Calculated properties

Compound & System & Functional & Remark & Result \\
\hline
low-cristobalite SiO2(101) carrying 4.9 single silanol (≡Si–OH) sites per nm² & etch step (*O)2SnF2 + HF(g) + H2O(g) → (*O)SnF3···*OH + H2O(g) (HF adding across the Sn-O back bond, with H2O as the proton's relay; once the site has reacted with 1 HF; Sn in place of the reacting Si atom; the site also has a dative bond to *OH), cell area 1.63 nm² & r2SCAN+rVV10 & - & shift in the out-of-plane dipole per cell relative to the pre-step surface (positive toward vacuum, after reaction and loss of any volatile product) -0.19 e Å \\
Si(100)-(2×1), with one F on each dimer atom & etch step F2(g) → F (on a further Si) + F (on the site's neighbour Si and the site's own Sn), with the surface's Si-Sn (the named bond) parted (the first reaction of F2 near the Sn-Si back bond of (*Si)2SnF2; once the site has reacted with 1 F2; Sn in place of the reacting Si atom), 1.18 nm² cell & r2SCAN+rVV10 & the saddle may be that of another motion & μ_⊥(TS) − μ_⊥(initial surface) per cell, positive toward the vacuum 0.04 e Å; Hirshfeld partial charge on the reacting silicon in the transition state -0.03 e \\
Si0.5Ge0.5(100)-(2×1), with one Cl on each dimer atom & etch step (*Ge)(*Si)(*SiCl)GeCl + HCl(g) → (*Si)(*SiCl)GeCl2 + *GeH (HCl breaking the Ge-Ge back bond), at the Ge that starts bonded to Cl at 2.16, Si at 2.40, Si at 2.47 and Ge at 2.44 Å, whose 2.44 Å bond breaks, 1.22 nm² cell & r2SCAN+rVV10 & one random arrangement of the alloy & μ_⊥(TS) − μ_⊥(initial surface) per cell, positive toward the vacuum 0.02 e Å; Hirshfeld partial charge on the reacting chlorine in the transition state 0.00 e; Hirshfeld partial charge on the reacting hydrogen in the transition state 0.01 e; change in surface-normal dipole per cell with products adsorbed vs. the pre-reaction surface (outward positive) -0.04 e Å \\